Computed values

| crystal | symmetry | measured | theory | result |
|---|---|---|---|---|
| Al3C2N | P2/m, monoclinic | - | r2SCAN | density ρ 2.97 g/cm³; energy relative to the most stable decomposition products 101 meV per atom; cohesive energy per atom 5.70 eV/atom |
| Sm16AsS15 | Pmmm, orthorhombic | - | r2SCAN | density ρ 6.70 g/cm³; energy relative to the most stable decomposition products -1 meV per atom; density of states at the Fermi level 0.47 per eV per atom |
| Li2Ba8Mn2WTe3O24 | R3m, rhombohedral | - | r2SCAN+U | density ρ 6.42 g/cm³; energy relative to the most stable decomposition products 26 meV per atom |
| LaVAl2 | P63/mmc, hexagonal | - | r2SCAN | density ρ 4.81 g/cm³; energy relative to the most stable decomposition products 81 meV per atom; cohesive energy per atom 4.31 eV/atom; density of states at the Fermi level 0.66 per eV per atom |
| thallium gallium selenide | C2/c, monoclinic | TlGaSe2 (TlSe type, high-pressure form II, I4/mcm): density 6.72 g/cm³ (directly measured density) | r2SCAN+rVV10 | density ρ 6.36 g/cm³; energy relative to the most stable decomposition products 48 meV per atom; cohesive energy per atom 3.32 eV/atom |
| BaSbF5 | Pbcm, orthorhombic | - | r2SCAN+rVV10 | density ρ 4.95 g/cm³; energy relative to the most stable decomposition products -67 meV per atom; cohesive energy per atom 4.66 eV/atom |
| CsAg | I41md, tetragonal | - | r2SCAN | density ρ 3.80 g/cm³; energy relative to the most stable decomposition products 186 meV per atom; cohesive energy per atom 1.59 eV/atom |
| Y2MgMoO6 | Pmmn | - | r2SCAN | density ρ 5.00 g/cm³; energy relative to the most stable decomposition products 154 meV per atom; cohesive energy per atom 6.32 eV/atom; density of states at the Fermi level 0.15 per eV per atom |
| Bi2NiHfO6 | Pc | - | r2SCAN+U+rVV10 | density ρ 9.43 g/cm³; energy relative to the most stable decomposition products 39 meV per atom |
| SrNbVO6 | P4/mmm, tetragonal | - | r2SCAN | density ρ 4.76 g/cm³; energy relative to the most stable decomposition products 146 meV per atom; cohesive energy per atom 6.17 eV/atom |
| ordered Fe3Sn0.5Ge0.5 | P4/mmm, tetragonal | - | r2SCAN | density ρ 8.34 g/cm³; energy relative to the most stable decomposition products 98 meV per atom; cohesive energy per atom 4.34 eV/atom; density of states at the Fermi level 0.53 per eV per atom |
| Ta3Fe6ZnGeSb | Imm2 | - | r2SCAN | density ρ 11.57 g/cm³; energy relative to the most stable decomposition products 148 meV per atom; cohesive energy per atom 5.00 eV/atom; density of states at the Fermi level 0.41 per eV per atom |
| LaMnHfO5 | P21/c | - | r2SCAN+U | density ρ 7.65 g/cm³ |
| Mo3B2 | P4/mbm | density 9.071 g/cm³ (X-ray density) | r2SCAN | density ρ 9.05 g/cm³; energy relative to the most stable decomposition products 21 meV per atom; cohesive energy per atom 6.25 eV/atom; density of states at the Fermi level 0.47 per eV per atom |
| barium dimolybdate | P21/c, monoclinic | - | r2SCAN | density ρ 4.82 g/cm³; energy relative to the most stable decomposition products 39 meV per atom; cohesive energy per atom 5.76 eV/atom |
| hexagonal Ge2Sb2Te5 | P-3m1 | density 6.441 g/cm³ (trigonal, X-ray density) | r2SCAN+D4 | density ρ 5.99 g/cm³; energy relative to the most stable decomposition products 19 meV per atom; density of states at the Fermi level 0.01 per eV per atom |
| Sn3NbTe5 | Cm, monoclinic | - | r2SCAN+rVV10 | density ρ 6.48 g/cm³; energy relative to the most stable decomposition products 44 meV per atom; cohesive energy per atom 3.63 eV/atom; density of states at the Fermi level 0.19 per eV per atom |
| phenakite-type dilithium tetrafluoroberyllate | - | - | r2SCAN+rVV10 | density ρ 2.22 g/cm³; energy relative to the most stable decomposition products 9 meV per atom; cohesive energy per atom 4.87 eV/atom |
| ZrO2 | Pca21 | ZrO2 (monoclinic, P21/c): cohesive energy 7.562 eV per atom (0 K); ZrO2 (phase not stated): density 6.1 g/cm³ (ceramic, approximate value) | r2SCAN | density ρ 5.99 g/cm³; energy relative to the most stable decomposition products 17 meV per atom; cohesive energy per atom 7.52 eV/atom |
| Ca2LaYMg2Ta2O12 | P1 | - | r2SCAN | density ρ 6.26 g/cm³; energy relative to the most stable decomposition products 1 meV per atom; cohesive energy per atom 6.69 eV/atom |
| BaY3InSi2 | Pmmm | - | r2SCAN | density ρ 4.79 g/cm³; energy relative to the most stable decomposition products 50 meV per atom; cohesive energy per atom 4.43 eV/atom; density of states at the Fermi level 0.44 per eV per atom |
| Y3RuSb6 | P21, monoclinic | - | r2SCAN+rVV10 | density ρ 6.67 g/cm³; energy relative to the most stable decomposition products 71 meV per atom; cohesive energy per atom 4.51 eV/atom; density of states at the Fermi level 0.18 per eV per atom |
| Ba3MnGe4Sb2 | Cmcm, orthorhombic | - | r2SCAN | density ρ 5.64 g/cm³; energy relative to the most stable decomposition products 97 meV per atom; cohesive energy per atom 3.63 eV/atom; density of states at the Fermi level 0.40 per eV per atom |
| ZnHfMoO6 | Pnc2 | - | r2SCAN | density ρ 7.07 g/cm³; energy relative to the most stable decomposition products 86 meV per atom; cohesive energy per atom 5.89 eV/atom |